DFT results

Q: What does r²SCAN+rVV10 give for C₁₇H₁₆O (P2₁, no. 4)?
A: The mean Bader charge (C) is 0.02 e, the mean Bader charge (H) is 0.05 e and the mean Bader charge (O) is -1.17 e.